PBEsol predicts that omega-phase titanium has a density of states within about 0.4 eV of the Fermi energy of 1.123 states/eV per atom.